Computed values

[GGA-PBE] Fe₂S₃ in R3̄c, (0001)-plane biaxial strain: -0.8%: lattice constant a = 5.788 angstrom, unit-cell edge length c = 14.10 angstrom, crystallographic density Dx = 5.061 g/cc, ⟨dNN⟩ = 2.239 angstrom, shortest center-to-vertex distance in the Fe coordination polyhedron = 2.239 angstrom, longest Fe–X distance (X = first-shell neighbor) = 2.253 angstrom; vs experimental value: unstrained Fe2S3 (phase not stated): density 4.3 g/cm³ (given as specific gravity)
[GGA-PBEsol] Pb₂HfZrO₆ in R3m, +0.5% axial strain in the [112̄0] direction: lattice constant a = 5.842 angstrom, unit-cell edge length c = 14.50 angstrom, crystallographic density Dx = 9.035 g/cc, ⟨dNN⟩ = 2.108 angstrom, shortest center-to-vertex distance in the Zr coordination polyhedron = 2.032 angstrom, longest Zr–X distance (X = first-shell neighbor) = 2.171 angstrom